Calculated properties

According to PBEsol+D3, PbSrNa<sub>2</sub>I<sub>6</sub> (R3, No. 146) (remark: doubtful) has an electron band mass of 1.24 m_0.
At the r²SCAN+D3(BJ) level, CdSrBaB<sub>2</sub>O<sub>6</sub> (Cm, No. 8) shows an electron band mass of 0.46 m_0.